{"compound": "SiH₃SiH₂ on Si-precovered Ru(0001) (11.8 Si/nm²)", "system": "1.02 nm² cell", "method": "r²SCAN+rVV10//rev-vdW-DF2", "remark": "the same calculation in rev-vdW-DF2 missed its lab check on clean surfaces; the surface itself rearranges; the layer rearranges into a lower form than its reference", "E_form using SiH₄ gas and H₂ gas as references [eV]": -1.21}